| Crystal | Symmetry | Case | Functional | Remark | Result |
|---|---|---|---|---|---|
| amorphous indium-zinc oxide (5:1 In:Zn) | - | O atom (bonded to 2 In and 2 Zn at 1.98 to 2.40 Å), defect-free, quenched sample 7 | LAK on r²SCAN geometries | such values missed their lab check; a learned potential made the glass; the sign means little, as η is near 1 | ¹⁷O quadrupole coupling constant (C_Q) 2.12 MHz |
| hexagonal Ru | P63/mmc | in tension along [2-1-13], other stresses relaxed | RPBE | not checked against measurements; in r2SCAN an instability sets in before the peak | ε_eng at peak tensile stress 11.1 % |
| rutile (O2Ti) | - | Pt_Ti center, charge +1, spin 1/2, about C1 symmetry, nucleus: Ti with 6 O at 1.82 to 2.12 Å, 2.12 Å from the atom with the most spin | DD-PBE0 on HSE06 geometries | - | site spin magnetisation (Voronoi-cell integration) -0.010 electrons |
| gaseous SiF3(dmp) | - | name: (3-dimethylaminopropyl)trifluorosilane | G0W0@ωB97X-D3(BJ)//ωB97X-D3(BJ) | not checked against measurements | ionisation energy of occupied level 23, counted from the highest, degenerate levels grouped 21.3 eV; ionisation energy of occupied level 24, counted from the highest, degenerate levels grouped 22.9 eV; ionisation energy of occupied level 25, counted from the highest, degenerate levels grouped 23.7 eV; ionisation energy of occupied level 26, counted from the highest, degenerate levels grouped 25.3 eV; ionisation energy of occupied level 27, counted from the highest, degenerate levels grouped 29.6 eV; ionisation energy of occupied level 28, counted from the highest, degenerate levels grouped 35.7 eV |
| N2O* dissociation to N2* and O* on the Mo(110) surface at a Cp precoverage of 2.3 nm⁻² | - | 1.75 nm² cell | rev-vdW-DF2 | - | N-O bond length in the transition state (breaking bond) 1.67 angstrom; modulus of the imaginary harmonic frequency of the transition structure on a rigid slab 373 cm^-1; q_Bader(ads) at the TS -1.72 e; zero-point energy correction to the forward activation energy -0.03 eV |
| wurtzite AlN | P63mc | Li_Al–Zn_Al, charge -1, spin 1, about Cs symmetry, nucleus: Al with 4 N at 1.87 to 1.91 Å, 1.91 Å from the atom with the most spin | DD-PBE0 on HSE06 geometries | - | ²⁷Al quadrupolar coupling constant 5.51 MHz; site spin magnetisation (Voronoi-cell integration) 0.001 electrons |
| single Fe atom inserted into an organosilicate glass network (SiCOH) with a 2:3 ratio of methyl groups to Si atoms | - | charge 0, mean over cells' lowest sites | r²SCAN | the glass is a bond-switching model | Bader charge on the Fe atom 1.03 e; total spin moment M_tot 4 Bohr magnetons |
| third transition state in the aqueous cleavage of the Si-H bond of SiH(OH)2-H by F⁻ | - | 3 further explicit waters, etchant at 1 mol/L, associative path; at this point: H transfer | B3LYP-D4/C-PCM | - | Si–H distance to the leaving group 3.463 angstrom; imaginary frequency magnitude 647 cm^-1 |
| CHNC(CH3)NC* → CH3C(N)NC* + CH* on Al/Ru-terminated RuAl(110) | - | - | harmonic transition-state theory on r²SCAN+rVV10//rev-vdW-DF2 | the same calculation in rev-vdW-DF2 missed its lab check on barriers; the slab's lower magnetic state isn't used | log10 of the forward rate constant in s⁻¹ at 200 °C 1.5; log10 of the forward rate constant in s⁻¹ at 300 °C 3.5; log10 of the forward rate constant in s⁻¹ at 400 °C 5.0; log10 k_b (s⁻¹ per site, unit coverages) at 300 °C -0.7 |
| tetragonal O3SrTi | I4/mcm | V_Sr center, net spin 1 μB at charge -1 and 0 μB at charge -2 | HISS | one charge is never the lowest (negative U); depends on the cell's size; may include a distortion of the host itself; from an extrapolated curve; such barriers missed their lab check, and real ones can be far lower | nonradiative electron capture barrier in the Marcus approximation, charge state -1 before capture 0.51 eV; classical h⁺ capture barrier (CCD curve crossing, q_initial = -2) 0.10 eV; activation barrier for capture of a hole at charge -2, Marcus model 0.09 eV |
| ferroelectric LiTaO3 | R3c | Mn on Ta's site | r²SCAN | - | number of unpaired electrons in the +2 charge state 0.0; number of unpaired electrons in the -1 charge state 3; number of unpaired electrons in the -2 charge state 4; number of unpaired electrons in the -3 charge state 5; Mn site-projected magnetic moment inside the PAW augmentation sphere, defect charge -1 2.79 Bohr magnetons; Mn site-projected magnetic moment inside the PAW augmentation sphere, defect charge -2 3.67 Bohr magnetons |
| Si_2O≡Si dangling bond near the Si(001)/HfO2 interface | - | 0.4 Å into the Si from interface 1, the upper (001) face of Si against HfO2, total charge 0, reaction: Si-H + H′2 → Si-H′ + HH′ | r²SCAN | one path at one site in one model; the same calculation in HSE06 missed its lab check | E_IS − [E(neutral passivated site) + E(H2, gas)] 0.21 eV; relative energy of the transition structure (zero: neutral passivated defect alone + gaseous H2) 2.26 eV |